r2SCAN+D3(BJ) gives monoclinic Hf1 Nb1 S8 Zr2 (C2/m, no. 12) a formation enthalpy of -1.7 eV atom⁻¹.